Simulation summary

Rh5Pd [P4/mmm] by r²SCAN => rigidity modulus 133 GPa, tensile modulus 341 GPa, lateral contraction ratio ν 0.28, mass per unit volume 12.3 g/cm3, bulk modulus 262 GPa, universal anisotropy index (5G_V/G_R + K_V/K_R − 6) 0.27
La2Ni4ZnGe3 [P-4m2] by r²SCAN (remark: metallic, and in good metals electrons carry most of the heat) => Pugh's ductility index (B/G) 3.10, longitudinal wave velocity 4.66 km s⁻¹, transverse acoustic velocity 2.21 km s⁻¹, mean acoustic wave velocity 2.49 km s⁻¹, T_D 288 K, κ_min 0.76 W m⁻¹ K⁻¹
AlMoV14 [P4/mmm] by r²SCAN => Bader partial charge averaged over V sites 0.11 e, Bader partial charge averaged over Mo sites -1.06 e, Bader partial charge averaged over Al sites -0.43 e
Pt2Sc2O7 [Fd-3m] by r²SCAN => electric field gradient V_zz at Sc -3.19 ×10²¹ V/m², quadrupole asymmetry parameter for scandium 0.00, absolute value of eQV_zz/h at the scandium nucleus 17.0 MHz, highest ν_NQR(Sc) 3.64 MHz